Computed values

r2SCAN meta-GGA gives Sr3GeO5 (space group P4/ncc) a ρ of 4.96 g/cm3, a formation energy ΔEcp relative to the most competing phases of 6 meV atom⁻¹ and an atomization energy per atom of 5.40 eV atom⁻¹.
r²SCAN+U+rVV10 predicts that Ba16Mn7SnI48 (space group P-1) has a ρ of 5.04 g/cm3 and a formation energy ΔEcp relative to the most competing phases of 5 meV atom⁻¹.
r²SCAN+D4 gives LaCCl (space group C2/m) a ρ of 4.41 g/cm3, a formation energy ΔEcp relative to the most competing phases of 27 meV atom⁻¹ and a DOS at the Fermi level of 0.35 per eV per atom.
r2SCAN meta-GGA predicts that Ba8Sr8Ca8Mo7SeO48 (space group F-43m) has a ρ of 5.29 g/cm3, a formation energy ΔEcp relative to the most competing phases of 35 meV atom⁻¹ and an atomization energy per atom of 5.65 eV atom⁻¹.
r²SCAN+rVV10 gives SrInBi2 (space group P4/nmm) a ρ of 8.11 g/cm3, a formation energy ΔEcp relative to the most competing phases of 86 meV atom⁻¹, an atomization energy per atom of 2.91 eV atom⁻¹ and a DOS at the Fermi level of 0.39 per eV per atom.
GGA-PBEsol gives Ni8Si (space group I4/mmm) a ρ of 8.87 g/cm3, a formation energy ΔEcp relative to the most competing phases of 19 meV atom⁻¹ and a DOS at the Fermi level of 1.12 per eV per atom.
DFT-LDA gives L12 NdPt3 a ρ of 17.49 g/cm3, a formation energy ΔEcp relative to the most competing phases of 63 meV atom⁻¹ and a DOS at the Fermi level of 0.70 per eV per atom.
r²SCAN+U predicts that ScGa8V7O24 (space group P-3m1) has a ρ of 5.34 g/cm3 and a formation energy ΔEcp relative to the most competing phases of 54 meV atom⁻¹.